Calculated properties

Task: estimate the PBEsol result for rhombohedral ordered Sr₀.₅Ca₁.₅Mg₃Ga (space group R3m).
Answer: bulk modulus 34 GPa

Q: What does PBEsol give for cubic Zr₆CdGa (space group Pm3̄)?
A: The bulk modulus is 109 GPa.

Q: What does PET-OMat-S (machine-learned potential) give for cubic ScRuNiSn (space group F4̄3m)?
A: The bulk modulus is 146 GPa.

Task: estimate the PBEsol result for tetragonal MoCuAl (space group I4mm).
Answer: bulk modulus 180 GPa